DFT results

Pd8SnAs2 (P-1) by r2SCAN => C11 202 GPa, C12 137 GPa, C13 133 GPa, C22 184 GPa, C23 131 GPa, C33 232 GPa